| Crystal | Symmetry | Functional | Mean interatomic distance between tantalum and its 7 nearest neighbouring atoms [Å] |
|---|---|---|---|
| β-TaNO | P21/c | GGA-PBEsol | 2.088 |